Calculated properties

| Crystal | Space group | Case | Theory | Result | lab value |
|---|---|---|---|---|---|
| Al2O3: the α-Al2O3(0001) surface with 2 F and 2 H added, structure 90a8a5 | - | - | Our DFT code (PBEsol) | relative energy (starting structure = 0) 0.27 eV | - |
| PdGd(010) surface | No. 63 | - | learned potential, on a structure that it relaxed and DFT didn't | adsorption energy of atomic nitrogen with the structure optimized and evaluated by a machine-learning potential -1.20 eV | - |
| HfO₂:Zr (3.2 nm, uncomplexed Zr) on SiO₂ (1 nm) | - | - | VASP (PBEsol, Makov-Payne) | E_b 0.000 eV; common logarithm of the drift in threshold voltage in mV -0.243; log10 of the gate leakage J_leak in A cm⁻² -2.77; decimal logarithm of the random telegraph signal noise in µV 2.21 | - |
| NaGa4 | I4/mmm | (100) surface | r2SCAN | surface energy per unit area 0.66 J m⁻² | - |
| tetragonal AgI | P4/nmm | - | r²SCAN+rVV10 | mass per unit volume 6.27 g/cm3; decomposition energy (negative if stable) -94 meV per atom; atomization energy per atom 2.58 eV atom⁻¹ | AgI (phase not stated): density = 5.68 g/cm³ (298 K), cohesive energy = 453.23 kJ/mol (298 K) |
| LiLa2VO6 | R-3 | - | r2SCAN | volume per atom 11.6 Å^3/atom | - |
| BaNaH₃ | No. 74 | - | HSE06 | calculated energy gap 3.42 eV | - |
| BaGe₂(100) surface | No. 191 | - | r²SCAN+rVV10 | surface energy per unit area 0.53 J m⁻² | - |
| CdYNaF₆ | No. 143 | - | r²SCAN+rVV10 | m_h* along the heaviest direction 17.47 mₑ; separation ΔE between the top valence band and the next lower band at the hole band edge 0.02 eV; minimum energy separation to the next conduction band for states near the CBM 3.07 eV; minimum splitting between the top two valence bands near the VBM 0.00 eV; absolute CBM offset between spin channels 0.00 eV; magnitude of the exchange splitting of the valence band edge 0.00 eV | - |
| SnF₄(001) surface | No. 139 | - | band alignment in G0W0 (on r²SCAN's bands) | IP (G0W0) 13.81 eV; E_vac − E_CBM (G0W0, most stable face) 6.12 eV | - |
| Ru₂Ni₆Th₂P | No. 38 | - | r2SCAN | mass per unit volume 10.68 g/cm3; decomposition energy (negative if stable) 22 meV per atom; atomization energy per atom 5.60 eV atom⁻¹; electronic DOS g(E_F) 0.71 per eV per atom | - |
| GaIrBa | No. 129 | - | r²SCAN+rVV10 | formation energy per atom -0.53 eV atom⁻¹ | - |